Calculated properties

I(Sb) in zinc-blende GaSb (in the growth that favours it most, with chemical potentials relative to the elements of -1.06 eV for I and -0.42 eV for Sb) was studied in r²SCAN+rVV10 with HSE06 band edges (remark: an unsure finite-size correction; not converged with the cell's size; not checked against measurements), where its defect formation energy at the valence band maximum (q = +1) equals 1.89 eV.

Within DFT-LDA, a WSSe/WSSe bilayer whose lower layer has its Se side up and upper layer its Se side down (S-W-Se then Se-W-S from the bottom), sliding from AbA BcB to AbA CaC (under a vertical pressure of 1 GPa, sites lettered from the bottom, anions in capitals) (remark: the same calculation in r2SCAN+rVV10 missed its lab check) is found to have a Frenkel–Kontorova soliton width for a shear wall of 3.45 nm.

Within RPBE//rev-vdW-DF2, CCOH adsorbed on Ir(100) (remark: the same calculation in rev-vdW-DF2 missed its lab check) is found to have an E_form (ref. CH4(g), H2O(g), H2(g)) of 3.07 eV.

the aqueous cleavage of the Si-N bond of Si(NH2)2-NH in the ring Si(NH2)2NH(SiH2NH)3 (a cluster model of silicon nitride) by water (helped by H3PO4) (3 further explicit waters, etchant at 1 mol/L, associative path) was studied in LC-ωPBE-D3(BJ)/SMD//B3LYP-D4 (remark: this method missed its lab check; probably overstates the barrier, as another protonated group would leave first; another path, with a much lower barrier, may be taken instead; ωB97M-V's Si-N barriers are far below those from measured etch rates), where its Gibbs free energy of activation ΔG‡ at 25 °C for the greatest climb from the reactants or any previously reached minimum equals 56.9 kJ mol⁻¹ and its log10 k (Eyring, per bond, k in s⁻¹, 25 °C, 1 M etchant) equals 2.8.

Within r²SCAN on HSE06 geometries, the Al(Hf)–N(O) pair in HfO4Zr in Pc, #7 (polar orthorhombic phase, Hf and Zr in alternate (001) planes, charge +1, spin 1/2, on the O site with 2 Hf and 1 Zr at a mean 2.11 Å, about C1 symmetry, nucleus: Zr with 7 O at 2.04 to 2.30 Å, 3.08 Å from the atom with the most spin) (remark: the isotropic part is numerically unsure by about 3 MHz; the isotropic part lacks core polarization; in a test radical the isotropic part was over 25% off the all-electron value) is found to have a ⁹¹Zr Fermi contact term A_iso of -18.0 MHz.

interstitial O near the interface of SiO2 on Si0.75Ge0.25(001) strained to Si (2.5 Å into the Si0.75Ge0.25 from interface 1, bonded to 2 Si at charge 0) was studied in TASK (remark: one site in one model; shallow levels aren't counted), where its charge state with the lowest formation energy at every Fermi level in the Si0.75Ge0.25 gap equals 0.00 e.

Within RPBE//rev-vdW-DF2, RhCl3* → RhCl2* + Cl* on Rh(111) already carrying 7.9 × 10¹⁴ NH/cm² (1.01 nm² cell) (remark: the layer rearranges into a higher form than its reference, and a lower one may exist; the clean surface's value is doubtful) is found to have a transition-state destabilisation relative to the clean surface, both energies referenced to the gas (positive = less stable) of 1.12 eV.

Within HSE06 at r²SCAN's lattice, the Ga(Ge)–Si(Ge) pair in rutile GeO2 in P4_2/mnm, #136 (charge -1, C2v symmetry, atom: the defect's Si, with 6 O as neighbours) is found to have a largest wavenumber from the one-atom partial Hessian (rest of the lattice frozen) of 582 cm-1.

An O atom (in C5O5W; bonded to C; one of 2 alike) of reacted W(CO)6 (split into C5O5W (on Ta) and CO (on Ta)) on bare Ta(110) (coverage 0.81 per nm²) was studied in r²SCAN+rVV10 (remark: other products may be lower), where its d(O–C) equals 1.15 Å and its z coordinate relative to the highest non-hydrogen atom of the slab without adsorbate equals 4.4 Å.

Within harmonic transition-state theory on r²SCAN+rVV10//rev-vdW-DF2, CoH(PF3)4* → CoH(PF3)3* + PF3* over CoSi(100) terminated by Co and Si, PF3 precoverage 2.6 nm⁻² (1.56 nm² cell) (remark: the same calculation in rev-vdW-DF2 missed its lab check on clean surfaces' barriers; the energy of spin polarization is rev-vdW-DF2's; an earlier saddle may be higher; the slab's lower magnetic state isn't used; may be too fast, as any rise to the separated fragments isn't counted) is found to have a log10 of the forward rate constant in s⁻¹ at 200 °C of 12.6, a log10 of the forward rate constant in s⁻¹ at 300 °C of 12.6 and a log10 of the forward rate constant in s⁻¹ at 400 °C of 12.6.

Within HSE, Ru(i) in zinc-blende AsGa (net spin 0 μB at charge +2 and 1 μB at charge +1) is found to have a mass-weighted lattice relaxation ΔQ between the +2 and +1 charge states of 3.04 amu^½ Å and a maximum atomic displacement between charge states +2 and +1 of 0.14 Å.

Ti(B) in cubic AsB in F-43m, #216 (net spin 1 μB at charge 0 and 2 μB at charge -1) was studied in HSE (remark: such barriers missed their lab check, and real ones can be far lower), where its electron capture barrier E_b (classical, CCD, initial charge state q = 0) equals 1.55 eV and its Marcus barrier for electron capture in charge state 0 equals 1.58 eV.

An N atom (bonded to H, and to O and 2 Hf of the surface) of intact adsorbed NH on amorphous HfO2 bearing 6.7 OH groups per square nanometer (coverage 0.84 per nm²) was studied in HSE06 ΔSCF on r²SCAN+rVV10 geometries (remark: not checked against measurements; one small patch, and a learned potential made the glass; a bond of the surface opens), where its nitrogen 1s core-electron binding energy shift (ΔCEBE) from N bonded to 3 H in gaseous NH3 equals -2.05 eV.

the dissociation of PH3* into PH2* and H* on Si-terminated hexagonal MoSi2(10-11) was studied in harmonic transition-state theory on RPBE//rev-vdW-DF2, where its log10 of the forward rate constant in s⁻¹ at 200 °C equals 8.4, its log10 of the forward rate constant in s⁻¹ at 300 °C equals 9.2, its log10 of the forward rate constant in s⁻¹ at 400 °C equals 9.7 and its reactive sticking coefficient at 300 °C (log10) equals -4.3.

Within harmonic transition-state theory on r²SCAN+rVV10//rev-vdW-DF2, the reaction Al(CH3CH(CH2)CH3)2(iPr-amd)* → Al(CH3CH(CH2)CH3)(iPr-amd)* + CH3CH(CH2)CH3* on Al/Cu-terminated θ-CuAl2(101) (iPr-amd: N,N'-diisopropylacetamidinate) (remark: the same calculation in rev-vdW-DF2 missed its lab check on barriers) is found to have a log10 of the forward rate constant in s⁻¹ at 200 °C of 8.6, a log10 of the forward rate constant in s⁻¹ at 300 °C of 9.2, a log10 of the forward rate constant in s⁻¹ at 400 °C of 9.7, a log10 of the site-normalized backward rate constant in s⁻¹ at unit coverages, 300 °C of -0.4 and a reactive sticking coefficient at 300 °C (log10) of -0.8.

Within HSE06-D3(BJ)//r²SCAN+rVV10, the reaction ZnEt2 → ZnEt* + Et* (dissociative adsorption) on bare GaN(10-10) (0.99 nm² cell) (remark: not checked against measurements; crowded by its periodic images) is found to have an initial-state adsorption energy ΔE_ads (negative if energetically favourable) of -1.75 eV.

the aqueous oxidation of the Si-Si bond of Si(OH)3-Si(GeH3)3 (a cluster model of SiGe) by H2O2 (3 further explicit waters, etchant at 1 mol/L, multistep oxidation) was studied in LC-ωPBE-D3(BJ)/SMD//B3LYP-D4 (remark: this method missed its lab check; the change with temperature is unreliable), where its log10 k (Eyring, per bond, k in s⁻¹, 80 °C, 1 M etchant) equals -6.5.

Within r²SCAN+rVV10, the reaction Sr-O + H2 → Sr-H + H-O of one molecule with one Sr-O bond in amorphous-phase SrTiO3 (at one 2.54 Å bond picked for a low transition state, with the attacked Sr bonded to 7 O, and the leaving O to 1 Ti and 3 Sr at angles of 100°, 104° and 146° to the bond, in the product) (remark: a learned potential made the glass; other bonds change too; reducing the cations instead may be far more favourable; the attacked bond doesn't fully break) is found to have a Bader effective charge of the Sr being attacked of 1.62 e, a Bader charge q(O) of the leaving atom of -1.32 e, a Bader charge q of the attacking H from the incoming molecule of -0.64 e and a Bader charge of the transferred hydrogen of 0.54 e.

An O atom (neighbours Ga at 1.90 Å (which has 5 O), In at 2.12 Å (5 O), In at 2.14 Å (5 O); 2.47 Å from the defect) at interstitial H (charge -1; as H on metal; nearest metals Ga at 1.6 Å, In at 2.1 Å, Ga at 2.8 Å, Ga at 2.8 Å and Ga at 2.8 Å) in amorphous oxide of In and Ga in the atomic ratio 1:2 was studied in LAK ΔSCF on r²SCAN geometries (remark: not checked against measurements; a learned potential made the glass; usually not the lowest form at this charge; without the cell's charged background, about 0.2 eV higher per unit of positive charge), where its ΔBE(O 1s) relative to the O mean in the defect-free film equals -0.75 eV.

Ge incorporated on the Si sublattice neighboring vanadium incorporated on the Si sublattice in 4H-CSi (4H polytype, charge 0, spin 1/2, on the hexagonal site of Si and the quasi-cubic site of Si, about Cs symmetry, nucleus: Si with 4 C at 1.86 to 1.89 Å, 3.09 Å from the atom with the most spin, mean of 2 alike) was studied in PBEsol on HSE06 geometries, where its integrated spin magnetization in the atom's Voronoi volume equals 0.010 electrons.

Within r²SCAN on HSE06 geometries, the O(P)–S(P) pair in cubic InP in F-43m, #216 (charge +1, spin 1/2, about Cs symmetry, nucleus: In with 4 P at 2.55 to 2.58 Å, 4.39 Å from the atom with the most spin, mean of 2 alike) (remark: this charge is never the stable one; the isotropic part lacks core polarization; in a test radical the isotropic part was over 25% off the all-electron value) is found to have a Fermi contact hyperfine parameter a of ¹¹⁵In of 107 MHz and an axial component of the ¹¹⁵In hyperfine tensor, (A∥ − a_iso)/2 of 4.44 MHz.

the aqueous cleavage of the Si-Sb bond of SiH2(OH)-SbH2 (a cluster model of antimony-doped silicon) by OH⁻ with N(CH3)4⁺ (3 further explicit waters, etchant at 1 mol/L, its parts already together, direct path with no adduct) was studied in LC-ωPBE-D3(BJ)/SMD//B3LYP-D4 (remark: this method missed its lab check), where its Gibbs free energy of activation ΔG‡ at 25 °C for the greatest climb from the reactants or any previously reached minimum equals 56.9 kJ mol⁻¹ and its common logarithm of the transition-state theory (TST) rate per bond per second with 1 molar pre-associated etchant at 25 °C equals 2.8.

Ni(dmap)2 adsorbed on Ni/Si-terminated NiSi(111) precovered with 5.2 Cl per nm² (1.54 nm² cell, dmap: 1-dimethylamino-2-propoxide) was studied in optB88-vdW//rev-vdW-DF2 (remark: the same calculation in rev-vdW-DF2 missed its lab check on clean surfaces; the layer rearranges into a higher form than its reference, and a lower one may exist; the search may have missed a lower arrangement of the layer), where its adsorption energy (negative values indicate binding) equals -2.96 eV.

Within LAK on r²SCAN geometries, an O atom (bonded to 4 Zn; 2.97 Å from the defect) at an O vacancy (charge +2; the missing O was bonded to 5 Zn; nearest metals Zn at 2.3 Å, Zn at 2.3 Å, Zn at 2.4 Å, Zn at 2.6 Å and Zn at 2.7 Å) in amorphous oxide of Ga and Zn in the atomic ratio 1:5 (remark: such values missed their lab check; a learned potential made the glass; includes a lasting rearrangement of the glass) is found to have a ¹⁷O quadrupole coupling C_Q (eQV_zz/h) of 2.73 MHz.